Computed values

Formula  Symmetry  System  Method  Remark  Result
NbO$_{4}$Sb  Cmc2$_{1}$, No. 36  +1.6% (001) biaxial strain, out-of-plane dimension fixed  r2SCAN  -  energy relative to the unstrained cell 5.907 meV/atom; mean in-plane stress, positive in tension 4.102 GPa
ordered Al$_{1.5}$Ga$_{0.5}$SbBi  Fmm2, No. 42  under uniaxial strain of -3% in the [010] direction  PET-OMat-S (machine-learned potential)  -  energy relative to the unstrained cell 6.413 meV/atom; uniaxial stress, positive in tension -2.152 GPa
paramontroseite O$_{2}$V  -  (010) in-plane biaxial strain of -1.2%  SevenNet-0 (machine-learned potential)  doubtful: it relaxed to a cell whose proportions differ from the given one's by over 8%  energy relative to the unstrained cell 1.578 meV/atom; mean in-plane stress, positive in tension -1.910 GPa
Hg3ZnTe4  Pm  -3.6% uniaxial strain along [100], other dimensions held  r2SCAN  -  energy relative to the unstrained cell 10.64 meV/atom; uniaxial stress, positive in tension -2.910 GPa
Cu$_{2}$S$_{2}$SiTe$_{2}$Zn  C2, No. 5  (001) in-plane biaxial strain of +1.5%  PBEsol  -  energy relative to the unstrained cell 3.183 meV/atom; mean in-plane stress, positive in tension 1.569 GPa
stibnite-type Bi$_{2}$S$_{3}$  -  under uniaxial strain of -2.4% in the [001] direction  r2SCAN+D3(BJ)  -  energy relative to the unstrained cell 2.652 meV/atom; uniaxial stress, positive in tension -1.433 GPa
As$_{3}$Ga$_{2}$In$_{4}$Sb$_{3}$  P3m1, No. 156  under uniaxial strain of +1% in the [1$\bar{1}$00] direction  PBEsol  -  energy relative to the unstrained cell 0.601 meV/atom; uniaxial stress, positive in tension 0.652 GPa
stannite Cu$_{2}$GeTe$_{4}$Zn  -  under uniaxial strain of -0.75% in the [100] direction  r2SCAN  -  energy relative to the unstrained cell 0.219 meV/atom; uniaxial stress, positive in tension -0.346 GPa